Simulation summary

vdW-DF3-opt1 gives the (010) surface of CoAl2Si2 (space group C2/m) (5.5 Å film) a density of states within about 0.2 eV of the Fermi energy of 0.422 states/eV per atom. DFT (PBEsol) predicts that a (11-20) slab of Ag2 Au1 In1 (space group P3m1) (7.5 Å thick film) (remark: doubtful) has a density of states within about 0.2 eV of the Fermi energy of 0.266 states/eV per atom. BLYP predicts that Ge2 Pd1 Y2 (space group P4/mbm) has a density of states within about 0.2 eV of the Fermi energy of 0.646 states/eV per atom. r2SCAN meta-GGA predicts that a (101) slab of Ga4 Hf1 V2 (space group I4/mmm) (16.0 Å thick film) has a density of states within about 0.2 eV of the Fermi energy of 0.525 states/eV per atom. GAM gives a (0001) slab of Mo2 Ti2 V1 (space group R-3m) (13.5 Å thick film) a density of states within about 0.2 eV of the Fermi energy of 1.294 states/eV per atom. DFT-LDA predicts that a (001)-oriented slab of Au2 Cu3 (~15 Å thick, outermost Au replaced by Li) (remark: doubtful) has a density of states within about 0.2 eV of the Fermi energy of 0.365 states/eV per atom. r2SCAN+SOC gives a (010) slab of C4 Mo2 Nb1 Ti1 (space group C2/m) (6.1 Å thick film) a density of states within about 0.2 eV of the Fermi energy of 0.553 states/eV per atom. r2SCAN+D3(BJ)-ATM predicts that Pd1 V4 (space group Fmmm) has a density of states within about 0.2 eV of the Fermi energy of 1.166 states/eV per atom. DFT (PBEsol) predicts that a (010) slab of Ag3 Ca1 Ga3 (space group P2₁/m) (8.7 Å thick film) (remark: doubtful) has a density of states within about 0.2 eV of the Fermi energy of 0.417 states/eV per atom. r2SCAN+SOC gives a (110) slab of ordered Ba₁.₅Ca₀.₅Mg (space group P4/mmm) (9.0 Å thick film) a density of states within about 0.2 eV of the Fermi energy of 1.357 states/eV per atom. r2SCAN meta-GGA gives a (010) slab of Ga (space group Cmcm) (16.0 Å thick film) a density of states within about 0.2 eV of the Fermi energy of 0.364 states/eV per atom. DFT-LDA gives a nanosheet of Te2 Zr1 (space group R-3m) (thickness 1 layer) a density of states within about 0.2 eV of the Fermi energy of 0.319 states/eV per atom. rVV10 gives Nb2 Pd1 S2 Se4 (space group C2/m) a density of states within about 0.2 eV of the Fermi energy of 0.194 states/eV per atom. DFT (PBEsol) gives Y3Pd2Al (space group P4/mmm) a density of states within about 0.2 eV of the Fermi energy of 0.641 states/eV per atom. DFT (PBEsol) predicts that CaCu4Zn2 (space group I4/mmm) has a density of states within about 0.2 eV of the Fermi energy of 0.351 states/eV per atom, a modulus of rigidity (Hill average) of 36.45 GPa, a Hill-averaged Young's modulus of 97.40 GPa, an elastic constant C11 of 146.3 GPa, an elastic constant C12 of 89.76 GPa and an elastic constant C13 of 58.23 GPa. DFT (PBEsol) predicts that a (100) slab of Ge2 Nb2 Ti1 (space group P4/mbm) (10.1 Å thick film) has a density of states within about 0.2 eV of the Fermi energy of 0.855 states/eV per atom. SG4 predicts that a (11-20) slab of B3 Ir1 (space group P-6m2) (7.3 Å thick film) has a density of states within about 0.2 eV of the Fermi energy of 0.434 states/eV per atom. HISS gives a (010)-oriented slab of Hf1 In2 (~14 Å thick, outermost In replaced by Al) a density of states within about 0.2 eV of the Fermi energy of 0.272 states/eV per atom. vdW-DF-cx gives a (110) slab of Ca1 La3 Pt2 (space group Pmc2₁) (13.0 Å thick film) a density of states within about 0.2 eV of the Fermi energy of 0.975 states/eV per atom. HSE06 hybrid DFT predicts that a (110)-oriented slab of Pd1 Pt1 Sc2 (~9 Å thick, outermost Pd replaced by Li) has a density of states within about 0.2 eV of the Fermi energy of 0.662 states/eV per atom. DFT (PBEsol) predicts that a (10-10) film of La3CoAl3Si2 (about 12 Å thick (on the ordered crystal's own axes), with Y for the outermost La) has a density of states within about 0.2 eV of the Fermi energy of 0.544 states/eV per atom. MGGAC predicts that a (110) slab of La1 Sb1 (space group P4/mmm) (17.5 Å thick film) (remark: doubtful) has a density of states within about 0.2 eV of the Fermi energy of 0.400 states/eV per atom. r2SCAN meta-GGA predicts that the (010) surface of W4Ni3 (space group Cm) (6.6 Å film) (remark: doubtful: the cell's symmetry or starting geometry may have kept it from a lower structure) has a density of states within about 0.2 eV of the Fermi energy of 1.089 states/eV per atom. DFT (PBEsol) predicts that a (001)-oriented slab of In8 Mg1 (~10 Å thick, outermost In replaced by Cd) (remark: doubtful) has a density of states within about 0.2 eV of the Fermi energy of 0.483 states/eV per atom.